DFT results

interstitial H near the interface of HfO2/SiO2 on Si(110) (6.5 Å into the Si from interface 1, the upper (110) face of Si against SiO2, bonded to 2 Si at charge +1, bonded to 1 Si at charge -1) was studied in HSE (remark: one site in one model; this method missed its lab check), where its isotropic Si-29 hyperfine coupling of the atom with the most spin (charge state 0) equals -110.5 MHz.
interstitial H near the interface of HfO2 on Si(001) (0.6 Å into the amorphous HfO2 from interface 2, the lower (001) face of Si against HfO2, bonded to 1 O at charge +1, bonded to 1 Si at charge -1) was studied in HSE (remark: one site in one model; this method missed its lab check), where its isotropic Si-29 hyperfine coupling of the atom with the most spin (charge state 0) equals -111.1 MHz.
Within HSE06+D3(BJ), (V_O + H) near the interface of monolayer MoS2 with an overlying amorphous SiO2 film (1.8 Å into the amorphous SiO2 from interface 1) (remark: one site in one model; this method missed its lab check) is found to have an isotropic Si-29 hyperfine coupling of the atom with the most spin (charge state 0) of -1016.5 MHz.
Within HSE, interstitial H near the interface of SiO2 on Si(001) (0.5 Å into the Si from interface 1, bonded to 1 O at charge +1, bonded to 1 Si at charge -1) (remark: one site in one model; this method missed its lab check) is found to have an isotropic Si-29 hyperfine coupling of the atom with the most spin (charge state 0) of -243.3 MHz.
Within HSE, an O vacancy near the interface of an Al2O3 and SiO2 bilayer on Si(001), Al2O3 outermost (2.6 Å into the amorphous SiO2 from interface 4, the lower (001) face of Si against SiO2, at a site bonded to 2 Si) (remark: one site in one model; the defect moves or rebonds away from this site; this method missed its lab check) is found to have an isotropic Si-29 hyperfine coupling of the atom with the most spin (charge state +1) of -484.0 MHz.
Within HSE, a Si dangling bond (backed by three Si) with N in place of the Si near the interface of SiO2 on Si0.75Ge0.25(001) strained to Si (0.8 Å into the Si0.75Ge0.25 from interface 2) (remark: one site in one model; this method missed its lab check) is found to have an isotropic Si-29 hyperfine coupling of the atom with the most spin (charge state -1) of -272.5 MHz.
Within HSE, missing O atom near the interface of an Al2SiO5 film on GaN(0001) (3.7 Å into the amorphous Al2SiO5 from interface 2, the N face, (000-1), of GaN against Al2SiO5, at a site bonded to 1 Al + 1 Si) (remark: one site in one model; this method missed its lab check) is found to have an isotropic Si-29 hyperfine coupling of the atom with the most spin (charge state +1) of -1087.3 MHz.
a Si vacancy with added 3 H near the interface of pseudomorphic Si0.5Ge0.5 on Si(001) (3.4 Å into the Si from interface 1) was studied in HSE (remark: one site in one model; this method missed its lab check), where its isotropic Si-29 hyperfine coupling of the atom with the most spin (charge state 0) equals -280.6 MHz.
a near-interface interstitial H atom in the Si3N4-on-GaN(1-100) stack (1.3 Å into the amorphous Si3N4 from interface 2, bonded to 1 N at charge +1, bonded to 1 Si at charge -1) was studied in HSE (remark: one site in one model; the H stays a proton, with its electrons on the stack's own atoms; this method missed its lab check), where its isotropic Si-29 hyperfine coupling of the atom with the most spin (charge state 0) equals -455.9 MHz.
an N vacancy near the interface of SiO2 on Si3N4 (model 2) (4.9 Å into the amorphous Si3N4 from interface 2, at a site bonded to 3 Si) was studied in HSE (remark: one site in one model; the carrier is trapped on other atoms nearby; its rebonding leaves an atom further out short of a bond; this method missed its lab check), where its isotropic Si-29 hyperfine coupling of the atom with the most spin (charge state +2) equals -750.0 MHz.
an O vacancy with added F near the interface of nitrided SiO2 on the polar faces of 4H-SiC (0.9 Å into the amorphous SiO2 from interface 1, the Si face, (0001), of 4H-SiC against nitrided SiO2) was studied in HSE (remark: one site in one model; this method missed its lab check), where its isotropic Si-29 hyperfine coupling of the atom with the most spin (charge state 0) equals -580.7 MHz.
Within HSE, interstitial Si near the interface of Si4O5N2 on Si(001) (1.6 Å into the Si from interface 1, bonded to 5 Si at charge +2, bonded to 4 Si at charge -1) (remark: one site in one model; the defect moves or rebonds away from this site; this method missed its lab check) is found to have an isotropic Si-29 hyperfine coupling of the atom with the most spin (charge state +1) of -18.4 MHz.
Within HSE, an O vacancy near the interface of SiO2 on relaxed Si0.5Ge0.5(001) (3.1 Å into the amorphous SiO2 from interface 1, at a site bonded to 2 Si) (remark: one site in one model; this method missed its lab check) is found to have an isotropic Si-29 hyperfine coupling of the atom with the most spin (charge state +1) of -1220.9 MHz.
the oxygen vacancy near the interface of a HfO2/SiO2 bilayer on (001)-oriented Si0.75Ge0.25 strained to the lattice parameter of Si (2.5 Å into the amorphous SiO2 from interface 1, the upper (001) face of Si0.75Ge0.25 against SiO2, at a site bonded to 2 Si) was studied in HSE (remark: one site in one model; this method missed its lab check), where its isotropic Si-29 hyperfine coupling of the atom with the most spin (charge state +1) equals -1175.9 MHz.
a Si vacancy near the interface of a pseudomorphically strained Si layer on Si0.75Ge0.25(001) (7.4 Å into the Si from interface 1, at a site bonded to 4 Si) was studied in HSE (remark: one site in one model; this method missed its lab check), where its isotropic Si-29 hyperfine coupling of the atom with the most spin (charge state +1) equals -284.3 MHz.